SnGeSeTe (Pm) (sheared by +1.8% between the [100] and [010] axes) was studied in r²SCAN+rVV10, where its avg. NN distance rNN equals 2.671 Å, its minimum first-shell distance around Ge equals 2.528 Å and its largest Ge–ligand distance in the first coordination shell equals 2.771 Å. InGa3Al2N6 (Cm) (+2% [100] uniaxial strain, lateral dimensions fixed) was studied in GGA-PBEsol, where its avg. NN distance rNN equals 1.943 Å, its minimum first-shell distance around In equals 2.097 Å and its largest In–ligand distance in the first coordination shell equals 2.150 Å.